| formula | space group | functional | N(EF) [per eV per atom] |
|---|---|---|---|
| tetragonal ZrRhPd2 | P4/mmm | r2SCAN meta-GGA | 0.71 |
| tetragonal La5PdSe4 | I4/mmm | r²SCAN+rVV10 | 0.69 |
| hexagonal Ag2BiV3S6 | P-62m | r2SCAN meta-GGA | 0.40 |
| BaRh2Si2 | I4/mmm | r2SCAN meta-GGA | 0.23 |
| trigonal CoPt2 | P-3m1 | r2SCAN meta-GGA | 0.84 |
| monoclinic Sr2AlSn | P2_1/m | r2SCAN meta-GGA | 0.48 |
| tetragonal NiZn8 | I4/mmm | r2SCAN meta-GGA | 0.22 |
| tetragonal ScPdSn4 | I4/mcm | r2SCAN meta-GGA | 0.39 |